Simulation summary

* AuCuRb2S2 (#12): DFT-PBEsol formation energy -0.74 eV per atom